Simulation summary

crystal	system	functional	remark	net Ni growth per cycle (400 °C) [atoms/nm²]	net Si growth per cycle (400 °C) [atoms/nm²]
thermal ALD of NiSi on Ni/Si-terminated NiSi(010) (axes b < a < c) from NiCp(NO), then SiHCl3, then H2	doses: 10 Pa for 2 s then 100 Pa for 10 s then 100 Pa for 10 s, with 5 s purges	a mean-field microkinetic model on optB88-vdW//rev-vdW-DF2 (worse than guessing on published processes)	this model missed its lab check; growth from the precursor alone may be false; the model has no sink for the precursor's carbon, so any that stays limits growth; some by-products' volatility is assumed; saturation is unsure, as dense layers rebuild the surface; no growth of NiSi, with solid SiO2 favoured; that may be false, as this functional puts deposition too far uphill	0.035	0.013